Computed values

Si [Fd-3m, no. 227], decohesion at a (111) layer of gallium atoms substituting for silicon, 1.95 Ga per nm² or 1 per 4 primitive cells of the plane, neutral cell, cut between atomic planes 2.36 Å apart; r²SCAN (remark: not checked against measurements; may depend on the slab's thickness; less certain, as the guest may lift the face's reconstruction); change in relaxed cleavage energy per gallium atom (energy of segregation from the crystal to the cleaved surface, negative means embrittlement): -0.83 eV; relative change in relaxed work of separation with respect to the pure crystal: -8.6 %; relaxed W_sep (total for the two surfaces): 2.77 J m-2